DFT results

AM05 run on Cd2AsF [P-6m2, #187] finished: lowest zone-centre optic mode frequency (negative when imaginary) = -27.23 1/cm